DFT results

At the GAM level, orthorhombic AgRb3Cs2O2Te (space group Pmm2, orthorhombic) shows a formation energy of -0.81 eV/atom.